## monoclinic Sc8Se7S5 (C2, no. 5)
DFT-PBEsol results
remark: doubtful
static dielectric constant: 23.9

## hexagonal SrPdO3 (P6_3mc, no. 186)
DFT (r2SCAN) results
static dielectric constant: 14.7

## HfO2 (Pmn21)
DFT (r2SCAN) results
static dielectric constant: 20.5
observed: HfO2 (phase not stated): static permittivity 25 (bulk value)

## trigonal AlSiCN (P3m1, no. 156), +1.2% (0001) biaxial strain
DFT-PBEsol results
static dielectric constant: 10.2

## cubic MgSiF6 (Fm-3m, no. 225)
N12 results
static dielectric constant: 4.2

## tetragonal YOF, shear strain of +1.5% between the [110] and [001] directions
DFT (r2SCAN) results
remark: doubtful: the differences between the cells may be largely numerical noise or rounding
static dielectric constant: 13.6

## rhombohedral BaSrPBr (R3m, no. 160)
r²SCAN+D3(BJ)-ATM results
static dielectric constant: 11.7

## rhombohedral Bi3Sb3WO12 (R3, no. 146)
r²SCAN+D3(BJ) results
static dielectric constant: 29.6

## Na2TaBiO6 (R3)
DFT (r2SCAN) results
static dielectric constant: 50.7

## monoclinic SrGa4O7 (C2/c, no. 15)
DFT (r2SCAN) results
static dielectric constant: 9.5

## orthorhombic Ag2InF5 (Immm, no. 71)
r²SCAN+D3(BJ)-ATM results
static dielectric constant: 9.2

## tetragonal Ga2Te3 (I4_1md, no. 109)
DFT (r2SCAN) results
static dielectric constant: 9.3

## orthorhombic CdMg2S2Se (Imm2, no. 44)
DFT-PBEsol results
static dielectric constant: 7.8

## orthorhombic La2Al2O2Se3S (Pmc2_1, no. 26)
r²SCAN+D3(BJ) results
static dielectric constant: 18.7

## HfSi2GeO8 (Cmm2)
DFT-PBEsol results
static dielectric constant: 26.0

## rhombohedral Rb3TeO3F3 (R3, no. 146), fixed Cs3TeO3F3 cell
r²SCAN+D4 results
static dielectric constant: 9.3

## monoclinic LaCuSnS3 (P2_1/m, no. 11), -2% (001) biaxial strain
DFT-PBEsol results
static dielectric constant: 28.5

## rhombohedral BaHfF6 (R-3m, no. 166)
r²SCAN+D3(BJ)-ATM results
static dielectric constant: 10.8

## trigonal La2Se3 (P-3m1, no. 164)
DFT (LDA) results
static dielectric constant: 20.1

## rock-salt SrS
DFT-PBEsol results
static dielectric constant: 11.5
observed: static permittivity 9.4

## Ba2AuO2Cl (R-3m)
DFT-PBEsol results
static dielectric constant: 9.2

## CsSrCO3F (P-6m2)
DFT-PBEsol results
static dielectric constant: 7.3

## K3ClBr2 (P-3m1), at 0.5 GPa
DFT-PBEsol results
static dielectric constant: 5.1

## rhombohedral K2BaSrI6 (R3, no. 146), -1.5% (0001) biaxial strain
DFT (r2SCAN) results
static dielectric constant: 5.7